Relaxed structures from a DFT study of S on Se's site at the I2 stacking fault on (0001) in CdSe (P63mc)

They can include metastable forms, forms that only their symmetry keeps from distorting, and reference structures, such as a clean host or a free molecule. Many lattices were held, and may come from another functional. Learned potentials proposed many of the starting structures, and made any amorphous part.

A periodic cell with the fault and a point defect at one site (96 Cd, 1 S and 95 Se atoms), relaxed in r2SCAN:
192
Lattice="13.0401 -7.5287 0 0 15.0574 0 -2.1733 -1.2548 28.355" pbc="T T T"
Cd 13.037 -7.528 -0.001
Cd 6.518 -3.762 0.003
Cd 10.866 -3.764 0.006
Cd 4.345 0.001 0.002
Cd 8.692 0.001 0.001
Cd 2.172 3.766 0.002
Cd 6.517 3.765 0.009
Cd 10.867 3.766 0.002
Cd -0.001 7.53 0.003
Cd 4.345 7.53 0.001
Cd 8.693 7.532 0.002
Cd 2.171 11.296 0.006
Se 6.516 -3.763 2.668
Se 10.867 -3.765 2.672
Se -0.002 0 2.665
Se 4.345 0 2.667
Se 8.689 0.001 2.667
Se 2.172 3.765 2.667
Se 6.517 3.763 2.674
Se 10.868 3.766 2.668
Se -0.001 7.526 2.669
Se 4.345 7.526 2.667
Se 8.694 7.531 2.668
Se 2.172 11.296 2.672
Cd 8.692 -2.51 3.548
Cd 2.171 1.255 3.548
Cd 10.865 1.254 3.546
Cd 8.693 5.02 3.547
Cd 2.172 8.784 3.548
Cd 6.518 8.783 3.546
Cd 10.868 -6.275 3.556
Cd 4.345 -2.506 3.558
Cd 6.516 1.253 3.558
Cd 0.001 5.018 3.558
Cd 4.342 5.018 3.558
Cd -0.001 12.551 3.556
Se 10.872 -6.28 6.221
Se 4.345 -2.504 6.223
Se 8.692 -2.512 6.213
Se 6.512 1.249 6.223
Se 2.172 1.253 6.214
Se 10.865 1.253 6.211
Se 0.005 5.014 6.223
Se 4.339 5.014 6.223
Se 8.692 5.017 6.212
Se 2.172 8.782 6.213
Se 6.519 8.782 6.211
Se -0.001 12.554 6.221
Cd 6.518 -3.767 7.095
Cd 10.865 -3.767 7.094
Cd 0.008 0.004 7.119
Cd 4.336 0.004 7.119
Cd 8.692 -0.002 7.094
Cd 2.172 3.752 7.119
Cd 6.519 3.762 7.094
Cd 10.866 3.763 7.093
Cd -0.002 7.527 7.095
Cd 4.346 7.527 7.094
Cd 8.692 7.528 7.093
Cd 2.171 11.292 7.093
Se 6.52 -3.767 9.759
Se 10.869 -3.767 9.757
Se 0.018 0.007 9.784
Se 4.331 0.007 9.784
Se 8.695 -0.002 9.758
Se 2.174 3.743 9.783
Se 6.52 3.761 9.758
Se 10.869 3.762 9.758
Se 0 7.526 9.759
Se 4.349 7.526 9.758
Se 8.695 7.527 9.757
Se 2.175 11.292 9.757
Cd 10.868 -6.278 10.635
Cd 4.349 -2.511 10.636
Cd 8.695 -2.513 10.632
Cd 6.522 1.25 10.635
Cd 10.868 1.253 10.64
Cd 0.002 5.018 10.636
Cd 4.347 5.018 10.635
Cd 8.693 5.016 10.631
Cd 2.175 8.782 10.632
Cd 6.522 8.78 10.64
Cd 0.001 12.546 10.635
Cd 2.174 1.253 10.729
Se 10.895 -6.276 13.297
Se 4.334 -2.489 13.297
Se 8.7 -2.515 13.294
S 2.173 1.253 13.299
Se 6.495 1.253 13.296
Se 10.869 1.253 13.302
Se 0.015 4.994 13.297
Se 4.336 4.992 13.296
Se 8.69 5.014 13.294
Se 2.176 8.787 13.294
Se 6.522 8.781 13.302
Se 0.017 12.568 13.297
Cd 2.175 -1.173 14.145
Cd 0.072 2.467 14.146
Cd 4.276 2.465 14.143
Cd 8.711 -5.028 14.17
Cd 6.526 -1.259 14.169
Cd 10.882 -1.267 14.17
Cd 8.68 2.5 14.169
Cd 2.177 6.276 14.169
Cd 6.508 6.261 14.169
Cd 10.865 6.269 14.168
Cd 0.005 10.053 14.169
Cd 4.347 10.053 14.169
Se 8.7 -5.024 16.832
Se 6.522 -1.255 16.832
Se 10.874 -1.257 16.832
Se 2.176 -1.24 16.811
Se 0.016 2.501 16.812
Se 4.335 2.501 16.81
Se 8.692 2.505 16.831
Se 2.176 6.273 16.832
Se 6.517 6.272 16.831
Se 10.869 6.273 16.832
Se 0.001 10.043 16.832
Se 4.35 10.042 16.832
Cd 6.527 -3.764 17.714
Cd 10.882 -3.773 17.7
Cd 0.003 -0.001 17.717
Cd 4.348 0 17.718
Cd 8.698 -0.006 17.715
Cd 2.176 3.763 17.718
Cd 6.509 3.756 17.698
Cd 10.863 3.764 17.714
Cd 0.005 7.532 17.713
Cd 4.346 7.532 17.715
Cd 8.693 7.523 17.714
Cd 2.175 11.307 17.699
Se 6.525 -3.763 20.378
Se 10.873 -3.765 20.368
Se 0.003 0.001 20.38
Se 4.35 0.001 20.38
Se 8.697 0 20.38
Se 2.176 3.766 20.381
Se 6.518 3.763 20.366
Se 10.866 3.765 20.378
Se 0.003 7.532 20.378
Se 4.348 7.532 20.379
Se 8.693 7.528 20.378
Se 2.176 11.299 20.367
Cd 8.7 -5.018 21.256
Cd 2.176 -1.254 21.263
Cd 6.524 -1.254 21.262
Cd 10.872 -1.257 21.256
Cd 0.002 2.511 21.263
Cd 4.35 2.511 21.262
Cd 8.69 2.511 21.257
Cd 2.176 6.277 21.262
Cd 6.52 6.271 21.257
Cd 10.868 6.275 21.258
Cd 0.005 10.043 21.255
Cd 4.347 10.044 21.256
Se 8.695 -5.017 23.922
Se 2.174 -1.253 23.927
Se 6.52 -1.253 23.927
Se 10.868 -1.253 23.923
Se 0 2.512 23.927
Se 4.348 2.512 23.927
Se 8.692 2.512 23.923
Se 2.173 6.276 23.927
Se 6.52 6.274 23.923
Se 10.867 6.276 23.924
Se 0.001 10.041 23.921
Se 4.347 10.041 23.922
Cd 6.521 -3.764 24.808
Cd 10.866 -3.762 24.809
Cd 0 0.002 24.809
Cd 4.347 0.003 24.809
Cd 8.695 0.002 24.807
Cd 2.174 3.766 24.809
Cd 6.521 3.767 24.814
Cd 10.867 3.765 24.804
Cd -0.001 7.532 24.808
Cd 4.347 7.532 24.806
Cd 8.693 7.531 24.804
Cd 2.174 11.294 24.809
Se 6.519 -3.764 27.475
Se 10.864 -3.763 27.474
Se -0.002 0.001 27.475
Se 4.345 0.002 27.475
Se 8.692 0.001 27.473
Se 2.173 3.765 27.475
Se 6.518 3.765 27.478
Se 10.866 3.765 27.471
Se -0.002 7.532 27.474
Se 4.345 7.531 27.473
Se 8.692 7.531 27.471
Se 2.171 11.294 27.474

A periodic cell with the fault and a point defect at one site (96 Cd, 1 S and 95 Se atoms), relaxed in r2SCAN:
192
Lattice="13.0401 -7.5287 0 0 15.0574 0 -2.1733 -1.2548 28.355" pbc="T T T"
Cd 4.343 -0.001 0
Cd 8.695 -0.001 -0.001
Cd 2.171 3.762 0
Cd 6.519 3.764 0.002
Cd 10.869 3.762 0.003
Cd 4.346 7.531 -0.001
Cd 8.693 7.532 0.003
Se 6.52 -3.765 2.661
Se 10.865 -3.765 2.662
Se 0.001 0 2.659
Se 4.345 0 2.665
Se 8.692 0 2.664
Se 2.172 3.763 2.665
Se 6.519 3.764 2.667
Se 10.867 3.764 2.668
Se -0.001 7.529 2.661
Se 4.346 7.528 2.664
Se 8.693 7.53 2.668
Se 2.172 11.292 2.662
Cd 10.869 -6.274 3.547
Cd 4.346 -2.51 3.545
Cd 8.692 -2.509 3.548
Cd 6.519 1.254 3.549
Cd 10.866 1.253 3.549
Cd -0.001 5.019 3.545
Cd 4.345 5.019 3.549
Cd 8.693 5.019 3.549
Cd 2.173 8.782 3.548
Cd 6.518 8.784 3.549
Cd 0.001 12.55 3.547
Cd 2.172 1.254 3.55
Se 10.871 -6.276 6.213
Se 4.346 -2.507 6.211
Se 8.692 -2.506 6.213
Se 2.173 1.254 6.215
Se 6.518 1.254 6.215
Se 10.863 1.252 6.214
Se 0.002 5.017 6.211
Se 4.345 5.017 6.215
Se 8.69 5.017 6.215
Se 2.175 8.78 6.213
Se 6.516 8.781 6.214
Se 0 12.552 6.213
Cd 6.519 -3.765 7.092
Cd 10.865 -3.764 7.089
Cd 0.003 0.002 7.109
Cd 4.345 0.001 7.101
Cd 8.688 0.002 7.107
Cd 2.173 3.763 7.101
Cd 6.517 3.762 7.102
Cd 10.868 3.764 7.09
Cd -0.001 7.528 7.092
Cd 4.346 7.523 7.106
Cd 8.694 7.529 7.09
Cd 2.173 11.292 7.089
Se 6.52 -3.767 9.757
Se 10.865 -3.762 9.754
Se 0.012 0.006 9.773
Se 4.347 0.001 9.766
Se 8.685 0.007 9.771
Se 2.175 3.764 9.766
Se 6.52 3.764 9.767
Se 10.87 3.767 9.755
Se -0.002 7.53 9.756
Se 4.348 7.518 9.771
Se 8.698 7.53 9.755
Se 2.175 11.29 9.755
Cd 10.87 -6.27 10.635
Cd 4.347 -2.512 10.635
Cd 8.692 -2.508 10.634
Cd 10.866 1.258 10.635
Cd -0.002 5.021 10.634
Cd 8.697 5.021 10.634
Cd 2.174 8.781 10.635
Cd 6.523 8.781 10.635
Cd 0.005 12.548 10.635
Cd 2.185 1.262 10.664
Cd 6.511 1.261 10.662
Cd 4.347 5.008 10.662
Se 10.87 -6.271 13.299
Se 4.349 -2.508 13.297
Se 8.694 -2.511 13.298
Se 2.193 1.267 13.327
Se 6.507 1.264 13.325
Se 10.869 1.258 13.298
Se 0.002 5.02 13.296
Se 4.348 5.003 13.326
Se 8.695 5.02 13.296
Se 2.173 8.783 13.298
Se 6.524 8.783 13.298
Se 0.005 12.548 13.299
Cd 8.696 -5.019 14.184
Cd 2.176 -1.252 14.179
Cd 6.523 -1.255 14.179
Cd 10.869 -1.254 14.171
Cd 0.003 2.511 14.179
Cd 8.696 2.51 14.179
Cd 2.175 6.276 14.179
Cd 6.522 6.276 14.18
Cd 10.869 6.275 14.171
Cd 0.002 10.039 14.184
Cd 4.349 10.039 14.171
Cd 4.352 2.512 14.272
Se 8.694 -5.02 16.846
Se 10.872 -1.257 16.834
Se 2.189 -1.233 16.84
Se 6.506 -1.233 16.84
Se 0.028 2.513 16.84
S 4.347 2.507 16.842
Se 8.666 2.512 16.84
Se 2.185 6.248 16.841
Se 6.508 6.249 16.841
Se 10.862 6.271 16.833
Se 0 10.038 16.846
Se 4.347 10.043 16.834
Cd 10.883 -3.769 17.715
Cd 6.517 -3.748 17.715
Cd -0.004 -0.002 17.71
Cd 8.698 -0.002 17.711
Cd 4.347 0.081 17.693
Cd 2.248 3.721 17.693
Cd 6.446 3.721 17.692
Cd 10.851 3.759 17.715
Cd 0.013 7.517 17.715
Cd 4.346 7.533 17.712
Cd 8.681 7.517 17.715
Cd 2.177 11.308 17.715
Se 6.52 -3.76 20.379
Se 10.87 -3.766 20.379
Se -0.002 -0.001 20.375
Se 4.347 0.018 20.361
Se 8.696 0 20.376
Se 2.189 3.756 20.361
Se 6.505 3.756 20.361
Se 10.863 3.763 20.379
Se 0.004 7.527 20.379
Se 4.347 7.531 20.376
Se 8.69 7.526 20.379
Se 2.174 11.297 20.379
Cd 2.18 -1.246 21.248
Cd 6.514 -1.246 21.249
Cd 0.01 2.511 21.248
Cd 8.683 2.512 21.249
Cd 2.177 6.265 21.249
Cd 6.516 6.264 21.249
Cd 8.694 -5.019 21.256
Cd 10.868 -1.255 21.258
Cd 4.347 2.51 21.291
Cd 10.865 6.273 21.258
Cd 0 10.039 21.256
Cd 4.347 10.041 21.258
Se 8.693 -5.02 23.921
Se 2.175 -1.253 23.915
Se 6.516 -1.253 23.916
Se 10.865 -1.255 23.923
Se 0.002 2.511 23.915
Se 4.347 2.51 23.946
Se 8.689 2.511 23.916
Se 2.173 6.27 23.916
Se 6.519 6.27 23.916
Se 10.866 6.274 23.922
Se -0.001 10.038 23.921
Se 4.346 10.037 23.923
Cd 6.519 -3.762 24.8
Cd 10.868 -3.766 24.801
Cd 0.002 0.001 24.798
Cd 4.346 -0.005 24.814
Cd 8.69 0.002 24.8
Cd 2.168 3.766 24.813
Cd 6.525 3.767 24.817
Cd 10.863 3.763 24.801
Cd 0.001 7.528 24.8
Cd 4.346 7.525 24.8
Cd 8.69 7.527 24.801
Cd 2.172 11.295 24.801
Se 6.52 -3.764 27.466
Se 10.867 -3.765 27.467
Se 0 0 27.465
Se 4.346 -0.001 27.477
Se 8.693 0 27.467
Se 2.171 3.765 27.477
Se 6.521 3.765 27.48
Se 10.866 3.763 27.467
Se 0 7.529 27.466
Se 4.347 7.528 27.467
Se 8.692 7.529 27.467
Se 2.173 11.294 27.467
Cd 4.346 -5.019 28.35
Cd -2.174 -1.255 28.347
Cd -2.174 6.274 28.35
Cd 8.693 -5.019 28.351
Cd 0 10.038 28.351

A periodic cell with the fault and a point defect at one site (96 Cd, 1 S and 95 Se atoms), relaxed in r2SCAN:
192
Lattice="13.0401 -7.5287 0 0 15.0574 0 -2.1733 -1.2548 28.355" pbc="T T T"
Cd 6.52 -3.765 0.002
Cd 10.868 -3.768 0.012
Cd 0 0 0.007
Cd 4.344 0.002 0.012
Cd 8.694 0.001 0.001
Cd 2.173 3.761 0.011
Cd 6.52 3.764 0.001
Cd 10.87 3.766 0.012
Cd -0.001 7.529 0.002
Cd 4.347 7.529 0.001
Cd 8.696 7.531 0.012
Cd 2.171 11.296 0.012
Se 6.52 -3.766 2.667
Se 10.866 -3.773 2.677
Se -0.001 -0.001 2.672
Se 4.339 0.003 2.677
Se 8.693 -0.001 2.666
Se 2.173 3.755 2.676
Se 6.519 3.763 2.667
Se 10.873 3.767 2.677
Se 0 7.528 2.667
Se 4.346 7.527 2.666
Se 8.7 7.532 2.677
Se 2.166 11.296 2.677
Cd 4.347 -2.511 3.547
Cd 8.694 -2.511 3.549
Cd 6.519 1.253 3.548
Cd 10.866 1.254 3.549
Cd 0 5.018 3.546
Cd 4.345 5.017 3.549
Cd 8.693 5.018 3.546
Cd 2.173 8.783 3.55
Cd 6.519 8.781 3.549
Cd 10.875 -6.28 3.576
Cd 2.164 1.248 3.576
Cd 0 12.557 3.575
Se 10.881 -6.285 6.241
Se 4.349 -2.513 6.211
Se 8.695 -2.512 6.214
Se 2.155 1.243 6.242
Se 6.516 1.25 6.213
Se 10.863 1.255 6.213
Se -0.001 5.021 6.211
Se 4.342 5.016 6.213
Se 8.689 5.015 6.211
Se 2.173 8.784 6.214
Se 6.52 8.778 6.213
Se -0.001 12.564 6.241
Cd 6.521 -3.769 7.091
Cd 10.869 -3.765 7.095
Cd 4.344 -0.005 7.095
Cd 8.691 -0.002 7.097
Cd 2.169 3.763 7.095
Cd 6.516 3.761 7.091
Cd 10.863 3.764 7.094
Cd -0.002 7.53 7.092
Cd 4.345 7.526 7.096
Cd 8.692 7.523 7.094
Cd 2.175 11.293 7.095
Cd -0.003 -0.003 7.19
Se 6.525 -3.77 9.755
Se 10.881 -3.788 9.758
S -0.002 -0.003 9.76
Se 4.317 -0.002 9.758
Se 8.692 -0.001 9.76
Se 2.158 3.738 9.758
Se 6.515 3.76 9.755
Se 10.879 3.787 9.757
Se -0.001 7.534 9.755
Se 4.346 7.527 9.76
Se 8.72 7.527 9.757
Se 2.16 11.316 9.758
Cd 10.938 -6.317 10.6
Cd 4.352 -2.514 10.629
Cd 8.707 -2.521 10.626
Cd 2.098 1.21 10.602
Cd 6.503 1.246 10.625
Cd 10.866 1.271 10.626
Cd 0 5.024 10.63
Cd 4.332 5.007 10.625
Cd 8.689 5.015 10.629
Cd 2.172 8.8 10.626
Cd 6.535 8.774 10.626
Cd -0.001 12.629 10.602
Se 10.881 -6.281 13.267
Se 4.35 -2.51 13.292
Se 8.7 -2.511 13.288
Se 2.162 1.247 13.269
Se 6.517 1.251 13.288
Se 10.867 1.261 13.289
Se 0.002 5.022 13.292
Se 4.343 5.018 13.288
Se 8.693 5.019 13.292
Se 2.176 8.789 13.289
Se 6.526 8.78 13.289
Se 0.002 12.563 13.269
Cd 8.708 -5.026 14.153
Cd 2.175 -1.255 14.17
Cd 6.526 -1.258 14.17
Cd 10.869 -1.249 14.169
Cd 0.001 2.51 14.169
Cd 4.335 2.503 14.153
Cd 8.689 2.509 14.169
Cd 2.173 6.28 14.17
Cd 6.518 6.27 14.169
Cd 10.869 6.275 14.169
Cd 4.354 10.037 14.169
Cd 0.001 10.053 14.154
Se 8.7 -5.021 16.82
Se 2.175 -1.254 16.832
Se 6.523 -1.255 16.833
Se 10.869 -1.251 16.832
Se 0.001 2.512 16.831
Se 4.343 2.508 16.82
Se 8.693 2.51 16.832
Se 2.174 6.277 16.833
Se 6.519 6.274 16.832
Se 10.869 6.276 16.83
Se 0.001 10.045 16.821
Se 4.35 10.039 16.832
Cd 6.528 -3.766 17.711
Cd 10.867 -3.762 17.713
Cd 0.002 0.002 17.714
Cd 4.349 0.002 17.715
Cd 8.695 0.001 17.718
Cd 2.175 3.766 17.714
Cd 6.515 3.762 17.71
Cd 10.867 3.765 17.713
Cd 0.001 7.537 17.711
Cd 4.348 7.531 17.718
Cd 8.694 7.53 17.713
Cd 2.175 11.293 17.714
Se 6.523 -3.763 20.377
Se 10.868 -3.762 20.379
Se 0.002 0.002 20.379
Se 4.349 0.002 20.38
Se 8.695 0.002 20.383
Se 2.175 3.767 20.38
Se 6.52 3.765 20.376
Se 10.868 3.766 20.378
Se 0.002 7.533 20.378
Se 4.348 7.531 20.383
Se 8.694 7.531 20.378
Se 2.175 11.295 20.379
Cd 8.696 -5.017 21.264
Cd 2.175 -1.253 21.262
Cd 6.521 -1.254 21.263
Cd 10.87 -1.252 21.263
Cd 0.001 2.512 21.262
Cd 4.348 2.512 21.265
Cd 8.694 2.513 21.261
Cd 2.173 6.277 21.263
Cd 6.522 6.274 21.261
Cd 10.868 6.276 21.26
Cd 0.002 10.041 21.264
Cd 4.35 10.042 21.263
Se 8.695 -5.018 23.929
Se 2.173 -1.254 23.928
Se 6.52 -1.254 23.928
Se 10.868 -1.254 23.929
Se -0.001 2.511 23.927
Se 4.348 2.511 23.93
Se 8.693 2.512 23.927
Se 2.173 6.275 23.929
Se 6.521 6.274 23.927
Se 10.868 6.275 23.926
Se 0.001 10.04 23.929
Se 4.347 10.041 23.929
Cd 6.522 -3.764 24.813
Cd 10.867 -3.764 24.815
Cd 0 0.001 24.812
Cd 4.346 0 24.811
Cd 8.694 0.002 24.809
Cd 2.173 3.765 24.811
Cd 6.521 3.766 24.817
Cd 10.866 3.766 24.811
Cd 0 7.531 24.814
Cd 4.348 7.53 24.81
Cd 8.694 7.529 24.81
Cd 2.173 11.295 24.815
Se 6.523 -3.766 27.478
Se 10.867 -3.766 27.481
Se -0.001 0 27.477
Se 4.344 -0.001 27.477
Se 8.694 0.003 27.476
Se 2.171 3.763 27.476
Se 6.522 3.766 27.482
Se 10.867 3.766 27.477
Se 0 7.532 27.479
Se 4.349 7.527 27.476
Se 8.694 7.528 27.476
Se 2.172 11.294 27.481

A periodic cell with the fault and a point defect at one site (96 Cd, 1 S and 95 Se atoms), relaxed in r2SCAN:
192
Lattice="13.0401 -7.5287 0 0 15.0574 0 -2.1733 -1.2548 28.355" pbc="T T T"
Cd 6.525 -3.769 -0.001
Cd 10.872 -3.766 0.005
Cd 4.35 -0.006 0.006
Cd 8.696 -0.003 0.009
Cd 2.173 3.763 0.005
Cd 6.519 3.76 -0.001
Cd 10.867 3.763 0.006
Cd 0.002 7.529 -0.001
Cd 4.349 7.526 0.01
Cd 8.696 7.524 0.006
Cd 2.178 11.292 0.006
Cd 0.003 -0.003 0.1
Se 6.528 -3.771 2.662
Se 10.882 -3.791 2.668
S 0.002 -0.004 2.67
Se 4.322 -0.003 2.668
Se 8.694 -0.004 2.672
Se 2.161 3.738 2.668
Se 6.515 3.758 2.662
Se 10.881 3.785 2.669
Se 0 7.533 2.662
Se 4.348 7.526 2.673
Se 8.721 7.526 2.669
Se 2.163 11.313 2.668
Cd 10.941 -6.319 3.514
Cd 4.356 -2.516 3.54
Cd 8.709 -2.524 3.54
Cd 2.104 1.21 3.515
Cd 6.506 1.245 3.54
Cd 10.87 1.268 3.54
Cd 0.001 5.023 3.539
Cd 4.334 5.006 3.54
Cd 8.688 5.013 3.539
Cd 2.171 8.797 3.54
Cd 6.537 8.774 3.541
Cd 0.002 12.627 3.515
Se 10.881 -6.284 6.183
Se 4.349 -2.513 6.203
Se 8.696 -2.514 6.204
Se 2.157 1.244 6.183
Se 6.516 1.251 6.204
Se 10.866 1.257 6.204
Se 0 5.021 6.203
Se 4.342 5.015 6.204
Se 8.69 5.015 6.203
Se 2.172 8.786 6.204
Se 6.522 8.78 6.204
Se -0.001 12.564 6.184
Cd 6.522 -3.768 7.085
Cd 10.87 -3.776 7.073
Cd -0.001 -0.001 7.114
Cd 4.335 0 7.073
Cd 8.692 -0.002 7.082
Cd 2.169 3.752 7.073
Cd 6.517 3.761 7.085
Cd 10.873 3.771 7.073
Cd -0.001 7.53 7.085
Cd 4.345 7.527 7.081
Cd 8.703 7.529 7.072
Cd 2.166 11.3 7.072
Se 6.518 -3.763 9.749
Se 10.865 -3.767 9.74
Se 4.342 0.003 9.74
Se 8.692 0.001 9.747
Se 2.172 3.761 9.74
Se 6.519 3.766 9.749
Se 10.869 3.767 9.74
Se -0.001 7.528 9.749
Se 4.345 7.53 9.747
Se 8.695 7.532 9.74
Se 2.169 11.296 9.739
Se -0.001 0.001 9.769
Cd 10.86 -6.27 10.634
Cd 4.342 -2.506 10.621
Cd 8.694 -2.509 10.623
Cd 2.176 1.259 10.637
Cd 6.516 1.254 10.623
Cd 10.865 1.258 10.623
Cd -0.002 5.016 10.621
Cd 4.343 5.019 10.623
Cd 8.695 5.022 10.619
Cd 2.172 8.787 10.623
Cd 6.52 8.783 10.623
Cd -0.001 12.543 10.634
Se 10.863 -6.269 13.297
Se 4.344 -2.505 13.286
Se 8.691 -2.505 13.288
Se 2.173 1.26 13.299
Se 6.517 1.259 13.288
Se 10.865 1.259 13.288
Se -0.003 5.023 13.286
Se 4.344 5.023 13.288
Se 8.691 5.024 13.285
Se 2.171 8.788 13.288
Se 6.518 8.787 13.288
Se -0.002 12.551 13.297
Cd 8.689 -5.013 14.174
Cd 2.173 -1.252 14.176
Cd 6.517 -1.25 14.171
Cd 10.864 -1.251 14.17
Cd -0.003 2.516 14.176
Cd 4.347 2.516 14.178
Cd 8.691 2.515 14.169
Cd 2.171 6.278 14.17
Cd 6.518 6.278 14.169
Cd 10.863 6.277 14.174
Cd -0.002 10.04 14.175
Cd 4.344 10.043 14.17
Se 8.691 -5.013 16.838
Se 2.172 -1.251 16.84
Se 10.865 -1.251 16.836
Se 6.517 -1.249 16.836
Se -0.003 2.515 16.84
Se 4.347 2.516 16.842
Se 8.691 2.515 16.834
Se 2.171 6.279 16.835
Se 6.518 6.278 16.834
Se 10.864 6.278 16.838
Se -0.001 10.043 16.839
Se 4.344 10.043 16.836
Cd 6.517 -3.759 17.722
Cd 10.864 -3.759 17.727
Cd -0.002 0.005 17.722
Cd 4.345 0.005 17.725
Cd 8.691 0.006 17.72
Cd 2.171 3.77 17.724
Cd 6.521 3.771 17.727
Cd 10.864 3.769 17.723
Cd -0.002 7.533 17.722
Cd 4.346 7.533 17.72
Cd 8.69 7.534 17.722
Cd 2.171 11.298 17.727
Se 6.522 -3.762 20.387
Se 10.867 -3.762 20.393
Se 0 0.003 20.388
Se 4.344 0.002 20.39
Se 8.693 0.007 20.386
Se 2.171 3.767 20.389
Se 6.522 3.769 20.393
Se 10.867 3.768 20.388
Se 0 7.535 20.388
Se 4.35 7.53 20.387
Se 8.694 7.531 20.387
Se 2.172 11.297 20.393
Cd 8.693 -5.019 21.276
Cd 2.17 -1.25 21.278
Cd 6.521 -1.252 21.267
Cd 10.866 -1.25 21.267
Cd 0 2.51 21.277
Cd 4.346 2.513 21.268
Cd 8.696 2.515 21.278
Cd 2.174 6.278 21.267
Cd 6.523 6.279 21.279
Cd 10.867 6.277 21.271
Cd -0.002 10.043 21.278
Cd 4.348 10.041 21.268
Se 8.695 -5.027 23.942
Se 2.167 -1.25 23.943
Se 6.521 -1.254 23.932
Se 10.868 -1.253 23.932
Se 0.001 2.502 23.943
Se 4.348 2.51 23.933
Se 8.702 2.514 23.943
Se 2.175 6.275 23.932
Se 6.529 6.278 23.943
Se 10.869 6.275 23.937
Se -0.005 10.043 23.943
Se 4.349 10.039 23.933
Cd 6.523 -3.764 24.815
Cd 10.868 -3.763 24.81
Cd -0.007 -0.004 24.842
Cd 4.348 0 24.814
Cd 8.694 0.001 24.815
Cd 2.174 3.765 24.814
Cd 6.521 3.765 24.814
Cd 10.868 3.776 24.842
Cd 0.002 7.53 24.815
Cd 4.349 7.528 24.815
Cd 8.704 7.524 24.842
Cd 2.176 11.293 24.812
Se 6.526 -3.766 27.479
Se 10.869 -3.764 27.475
Se -0.013 -0.011 27.508
Se 4.348 -0.006 27.478
Se 8.693 0 27.479
Se 2.172 3.762 27.479
Se 6.52 3.761 27.477
Se 10.869 3.78 27.507
Se 0.004 7.529 27.479
Se 4.35 7.523 27.479
Se 8.712 7.517 27.507
Se 2.178 11.289 27.476
